Computed values

| Compound | System | Functional | Remark | Shortest bond from adsorbate Al to surface Mo [Å] | Shortest bond from adsorbate C to surface Mo [Å] | Longest Al-C bond length within the adsorbate [Å] |
|---|---|---|---|---|---|---|
| Al(CH3)3 adsorbed on Mo(321) already carrying 5.4 I adatoms per square nanometre | surface cell area 1.11 nm² | rev-vdW-DF2 | the layer rearranges into a higher form than its reference, and a lower one may exist; an adsorbed state may be short-lived | 2.64 | 2.24 | 2.33 |